First-principles data

r2SCAN predicts that the (001) surface of BaSr3Ti4O12 (P4/mmm) has an adsorption energy E_ads of CO on a surface metal or metalloid cation of -0.48 eV.
r2SCAN gives Sr12Ga14O33 (I-4, #82) an E_f of -2.53 eV/atom.
r2SCAN+rVV10 predicts that ZnAu2SnTe3S (Cm, #8) has a net magnetic moment μ of 0.00 Bohr magnetons per atom.
band alignment (HSE06, as a correction to r2SCAN+rVV10) predicts that a (110) slab of Ca5In2Sb6 (Pbam, #55) (remark: about 1.0 eV more on a face of like energy) has a band-edge overpotential for oxygen evolution χ(O₂) at pH 7 (HSE06) of -1.74 eV and a minimum HSE06 band-edge margin of the lowest-energy surface for straddling the water redox potentials at neutral pH of -1.74 eV.
r2SCAN gives MgAg6Zn6 (Immm) an E_f of -0.07 eV/atom.
r2SCAN gives a (103) slab of Ti2NiAl3 (P4/mmm, #123) (spin-unpolarized) a WF of 4.57 eV.
r2SCAN predicts that indium fluoride (Cmcm, #63) has a bulk modulus of 22 GPa.
r2SCAN+rVV10 gives Bi2MoO6 (Cmce, #64) an E_f of -1.76 eV/atom.
r2SCAN gives aluminum monoselenide (R-3m, #166) an energy separation to the next band at the valence band maximum of 1.51 eV.
r2SCAN+rVV10 predicts that the (130) surface of Ag2ZnSnTe3S (Cm) has a specific surface energy of 0.42 J/m2.
r2SCAN predicts that a (111) slab of TiNi6Ge (Fm-3m, #225) (spin-unpolarized) has a specific surface energy of 2.08 J/m2.
r2SCAN gives a (110) slab of Ir7Al (Fm-3m, #225) a specific surface energy of 2.78 J/m2.
r2SCAN+rVV10 gives Tb2Pt6Al (C2/m, #12) a ρ of 15.73 g/cm3, an energy relative to competing phases of 7 meV atom⁻¹ and an electronic density of states at the Fermi level N(EF) of 0.42 per eV per atom.
the study of a defect (r2SCAN, against HSE06's band edges) gives the point defect As_O in Bi2(SeO3)2(SeO4) (C2/c, #15) an E_f(defect) at EF = (EV + EC)/2 for the most favorable chemical potentials of 6.21 eV.
r2SCAN predicts that Tb2Sc3Si4 (P21/c, #14) has a ρ of 5.10 g/cm3, an energy relative to competing phases of -33 meV atom⁻¹ and an electronic density of states at the Fermi level N(EF) of 0.76 per eV per atom.
the study of doping limits (r2SCAN, against HSE06's band edges) predicts that magnesium metaborate (P21/c, #14) has an E_pin(p-type) − E_VBM of 1.35 eV and a depth of the n-type pinning level below the bottom of the conduction band of 3.00 eV.